Calculated properties

1. Rb₂MnZr₂Se₆ (space group C2/m, monoclinic): HSE06 calculated smallest direct gap 1.83 eV
2. Sr₂Zn₃InSn₄ (space group P4̄m2, tetragonal): r2SCAN bulk modulus K 50 GPa